First-principles data

10^17.65 cm⁻³ P-doped ZnTe from growth at 750 °C and anion share 0.5; VASP (PBEsol with hybrid band edges); log10 of the holes per cm³ 17.56; acceptor level 0.0447 eV; log10 of the compensating charge per cm³ 13.61; supersaturation -0.350 eV
SnS, doped with 10^20.2 cm⁻³ K, grown at 600 °C with anion share 1 and 10^−2.5 bar of hydrogen, annealed at 275 °C; VASP (PBEsol with hybrid band edges) (remark: hydrogen from H2 or its compound with the anion, whichever gives it the lower chemical potential); log10 of the holes per cm³ 20.20; acceptor level 0.00140 eV; log10 of the solubility per cm³ 19.83; supersaturation 0.143 eV
crystal of silicon grown at 1000 °C with gallium impurities at a density of 10^19.47 cm⁻³; our DFT code (r2SCAN); log10 of the holes per cm³ 19.47; supersaturation -0.336 eV
Si_(1−x)Ge_x (x = 20%) doped with 10^19.15 cm⁻³ Ga and grown at 700 °C; VASP (PBEsol with hybrid band edges); log10 of the holes per cm³ 19.15; acceptor level 0.0361 eV; log10 of the compensating charge per cm³ 12.55; supersaturation -0.0636 eV
10^19.5 cm⁻³ Li-doped ZnSe from growth at 1000 °C and anion share 0.8; our DFT code (r2SCAN); log10 of the holes per cm³ 19.40; acceptor level 0.0820 eV; supersaturation -0.252 eV
10^20.6 cm⁻³ Nb-doped WSe₂ from growth at 1100 °C and anion share 0.55; VASP (PBEsol with hybrid band edges); log10 of the holes per cm³ 20.60; log10 of the solubility per cm³ 20.86; supersaturation -0.171 eV
InP with 25% GaP, doped with 10^19.25 cm⁻³ Mg, grown at 725 °C with anion share 1; VASP (PBEsol with hybrid band edges); log10 of the holes per cm³ 17.77; acceptor level 0.0346 eV; log10 of the compensating charge per cm³ 18.83; supersaturation 0.626 eV
WS2, doped with 10^17.1 cm⁻³ As, grown at 600 °C with anion share 0.3 and 10^−3.5 bar of hydrogen, annealed at 425 °C; VASP (PBEsol) (remark: hydrogen from H2 or its compound with the anion, whichever gives it the lower chemical potential); log10 of the holes per cm³ 16.87; supersaturation -0.204 eV
CuGaSe2, doped with 10^16.5 cm⁻³ P, grown at 350 °C with anion share 1 and copper share 1; VASP (PBEsol); log10 of the holes per cm³ 20.65; acceptor level 0.0408 eV; log10 of the compensating charge per cm³ 16.9; supersaturation 0.0255 eV
AlSb, doped with 10^18.5 cm⁻³ Si, grown at 900 °C with anion share 0.2; VASP (PBEsol with hybrid band edges); log10 of the holes per cm³ 18.48; acceptor level 0.0288 eV; log10 of the solubility per cm³ 19.32; supersaturation -0.293 eV
10^19.65 cm⁻³ Ge-doped GaSb from growth at 650 °C and anion share 0; HSE (33% exact exchange) defect energies in mass action; log10 of the holes per cm³ 19.65; log10 of the compensating charge per cm³ 15.85; supersaturation -0.315 eV
8% MgTe-alloyed CdTe:Na (N_Na = 10^17 cm⁻³, T_growth = 800 °C, anion share = 0.65); VASP (PBEsol with hybrid band edges); log10 of the holes per cm³ 16.13; acceptor level 0.0633 eV; log10 of the solubility per cm³ 20.26; supersaturation -0.599 eV